Computed values

Al₂Ni₂RuCuTi₂ in #99 (superlattice with 1/1 periodicity) was studied in DFT-PBE, where its ΔH_f equals -0.50 eV atom⁻¹.
Within rev-vdW-DF2, TaMoSe₂S₂ in #187 (superlattice with 2/2 periodicity) (remark: doubtful: it includes the strain energy of another functional's geometry) is found to have a ΔH_f of -0.88 eV atom⁻¹.